Task: estimate the PET-OMAD-S (machine-learned potential) result for orthorhombic Mg₅Zr₃Ta in No. 44.
Answer: cell volume per atom 21.6 Å3/atom

Q: What does r²SCAN give for Mn10FeNiCo8 in I4/mmm (remark: doubtful)?
A: The cell volume per atom is 11.6 Å3/atom.